First-principles data

4H-SiC (space group P6_3mc), vanadium substitutional on Si next to a S substitutional on C, 4H polytype, charge +2, spin 1/2, on the quasi-cubic site of C and the quasi-cubic site of Si, about Cs symmetry, nucleus: Si with 4 C at 1.86 to 1.90 Å, 3.23 Å from the atom with the most spin, mean of 2 alike; HSE06 (remark: the isotropic part lacks core polarization); principal ²⁹Si hyperfine value (smallest in size): -5.28 MHz; principal ²⁹Si hyperfine value (middle in size): -5.82 MHz; principal ²⁹Si hyperfine value (largest in size): -7.71 MHz
diamond cubic Si (space group Fd-3m), Te-B pair (Te_Si–B_Si), charge 0, spin 1/2, about Cs symmetry, nucleus: Si with 4 Si at 2.36 Å, 5.8 Å from the atom with the most spin, mean of 2 alike; HSE06 (remark: the cell is far too small for this state; sensitive to the k-mesh; the isotropic part lacks core polarization); principal ²⁹Si hyperfine value (smallest in size): -20.7 MHz; principal ²⁹Si hyperfine value (middle in size): -20.8 MHz; principal ²⁹Si hyperfine value (largest in size): -21.5 MHz